crystal & symmetry & case & theory & remark & result \\
\hline
Pt4Te & P-421c & - & LAK & doubtful: the average over energy may be far from the value at the Fermi level itself, and can even change the other way & DOS near E$_F$ (about ±0.2 eV) 0.481 states/eV per atom \\
alpha-AgSbS$_2$ & C2/c & (100)-plane biaxial strain: +2.4% & r2SCAN & - & hole effective mass m$_h$* harmonically averaged over directions 1.056 m_e; energy difference ΔE with respect to the unstrained lattice 2.680 meV/atom; mean in-plane stress σ$_∥$ (positive = tensile) 0.751 GPa \\
Ag5In2 & Cccm & - & PET-OMat-S (machine-learned potential) & without LO-TO splitting & highest-frequency Γ mode without LO–TO splitting 149 cm-1 \\
tetragonal MnCo$_2$Ni$_9$ & P4/mmm & - & PBEsol & - & aggregate shear-wave velocity V$_S$ 3.444 km s⁻¹; elastic-constant Debye temperature T$_D$ 521.2 K \\
hexagonal TaW$_4$ZrN$_6$ & P-6m2 & lattice parameters set to TaW$_4$MoN$_6$ values & PBEsol & - & DOS near E$_F$ (about ±0.4 eV) 0.393 states/eV per atom \\
AgBSe2 & C2/c & - & PBEsol & - & bulk modulus 55 GPa \\
Zr3NbCN2 & Imm2 & - & PBEsol & - & formation energy -1.29 eV per atom \\
rhombohedral Fe$_6$C$_3$N$_2$ & R-3m & - & HSE06 & doubtful: a missing or small moment may come from starting with too little spin, or none & atomic volume 8.8 Å3/atom \\